Calculated properties

Q: What does DFT-r2SCAN give for CaPt4Sb4Sr (P4mm, #99) (+3% biaxial strain in the (001) plane) (remark: doubtful)?
A: The density of electronic states g(E) within roughly 0.2 eV on either side of the Fermi level is 0.503 states/eV per atom and the strain energy is 10.74 meV per atom.

Task: estimate the DFT (LDA) result for C2CaMn2 (Fddd, #70) (spins alternating (010) planes) (remark: doubtful: it includes the strain energy of another functional's geometry).
Answer: energy relative to the FM-initialized state 16.29 meV per Mn atom

Task: estimate the optB88-vdW result for PdPtSi2 (P21/m, #11) (remark: without LO-TO splitting).
Answer: ω_max(Γ) 379 1/cm

Q: What does optB86b-vdW give for Pd2Si2Sr (P4/nmm, #129)?
A: The density of electronic states g(E) within roughly 0.2 eV on either side of the Fermi level is 0.470 states/eV per atom.

Q: What does rVV10 give for C5H5ClIAs (P21/m, #11) (at 2 GPa) (remark: without LO-TO splitting)?
A: The ω_max(Γ) is 3119 1/cm.

Task: estimate the DFT-r2SCAN result for Mn7Ru (I4/mmm, #139) (on the lattice of V7Ru).
Answer: average nearest-neighbor distance 2.572 Å and average distance from the Mn site to its first coordination shell 2.651 Å

Task: estimate the PET-MAD-S 1.6+D3(BJ) (machine-learned potential) result for C10H4N4S4 (P21/c, #14) (remark: without LO-TO splitting).
Answer: ω_max(Γ) 3208 1/cm

Q: What does SevenNet-0 (machine-learned potential) give for Ba4MnCuSi6 (Fmm2) (remark: not the ground state)?
A: The E_form is -0.39 eV atom⁻¹.

Q: What does Stillinger-Weber (force field) give for SeTeZn2 (R3m, #160) (R3m order with 50% unlike pairs)?
A: The volume per atom is 25.6 Å³ per atom.

Task: estimate the DFT-PBEsol result for Ge3V5 (P63/mcm, #193) (-1.5% biaxial strain in the (0001) plane).
Answer: net magnetization 0.10 Bohr magnetons per atom

Task: estimate the HSE12s result for AgF2K (Pmma, #51).
Answer: calculated band gap Eg 3.47 eV

Q: What does PBE0 give for C4Se6 (P21/c) (at 1 GPa)?
A: The calculated Eg (direct) is 2.423 eV.

Q: What does DFT-r2SCAN give for FeGe2Sc2Zn4 (I4/mmm, #139) (on the lattice of Sc2FeAl4Ge2)?
A: The elastic modulus C13 is 75.51 GPa, the elastic modulus C33 is 156.4 GPa, the elastic modulus C44 is 51.38 GPa, the maximum spin magnetic moment on a single atom is 2.557 Bohr magnetons, the ν_VRH is 0.278 and the longitudinal acoustic velocity (polycrystalline average) is 5.079 km/s.

Q: What does r2SCAN+D3(BJ) give for silicon diselenide (P-3m1, #164) (+2.25% biaxial strain in the (0001) plane)?
A: The conduction-band effective mass is 0.32 m_0.

Q: What does DFT-r2SCAN give for AuCu5Sn2 (Amm2, #38) (-2.25% biaxial strain in the (001) plane)?
A: The volume per atom is 14.9 Å³ per atom.

Task: estimate the DFT-r2SCAN result for Fe3Ni5 (P4/mmm, #123) (at 9 GPa).
Answer: ΔV/V0 -3.939 %